Calculated properties

With r²SCAN+rVV10, we obtain for Mo(CO)6 adsorbed on a full inhibitor layer of hexafluoroacetylacetone (enol) (bound by Hhfac + NH2* → C5HO2F6* + NH3; 1.7 per nm²) on amorphous Si$_3$N$_4$ film surface with NH$_2$ and NH site densities of 4.3 and 4.3 nm⁻², respectively (supercell area of 1.16 nm²) (remark: one patch of a glass that a learned potential made; the slab has a lower form) a d(O_ads–H_surf), shortest of 2.36 Å, a vertical position of the precursor's Mo atom relative to the topmost non-hydrogen atom of the unperturbed layer, positive above of 0.8 Å and a net Bader charge of the adsorbed molecule of 0.01 e.
With HSE06 on r²SCAN geometries, we obtain for amorphous SiO$_2$ with one added Sc atom (charge state q = +2, electron chemical potential at midgap, average over the cells' most stable sites) (remark: not checked against measurements; a learned potential made the glass) a solution energy relative to a free scandium atom of -4.01 eV.
With r²SCAN+rVV10, we obtain for a 3-atom Cu cluster on bare bixbyite In2O3(111) (lowest form found, unreacted with the surface) (remark: this method missed its lab check; rests on an intact structure that is metastable against reacting with the surface) an energy cost of splitting off one atom as an isolated adatom of 0.59 eV.
With HSE06-D3//r²SCAN+rVV10, we obtain for SiCl$_4$/MgO(100), clean surface (non-dissociative adsorption, θ = 0.71 nm⁻²) (remark: not checked against measurements; a bond of the surface opens) an E$_{slab}$+ads − E$_{slab}$ − E$_{ads}$,free of -2.01 eV.